DFT-r2SCAN gives orthorhombic Li₄Cl₃Br in Cmmm an electron band mass of 0.47 m₀.
DFT-r2SCAN predicts that B2 GaCo in Pm3̄m has a C44 of 124.3 GPa, a Poisson's ratio (Hill) of 0.320, a longitudinal sound speed in the polycrystalline material of 5.803 km s⁻¹, a transverse acoustic velocity v_T in polycrystalline form of 2.988 km s⁻¹ and a Debye temperature from elastic constants of 441.3 K.